## Cs3TeO4Cl in P-43m
MACE-MPA-0 (machine-learned potential) results
longitudinal speed of sound in a polycrystal: 2.360 km/s
transverse speed of sound in a polycrystal: 1.307 km/s
elastic Debye temperature: 138.6 K

## stannite Cu2MnSnSe4
r2SCAN+rVV10 results
density of states within about 0.2 eV of the Fermi level: 0.045 states/eV per atom
spin polarisation near the Fermi level: 58.70 %
largest spin moment on one atom: 4.397 μB